When Ta at the bcc Mo Σ13 (431)[1̄11] symmetric tilt boundary (lowest-energy site, one solute atom per 1.01 nm²) is calculated with r2SCAN, the shortest Ta-Mo distance from the solute is 2.73 Å, the Bader charge of the Ta solute is 0.72 e and the Voronoi volume of the Ta solute is 18.2 Å³.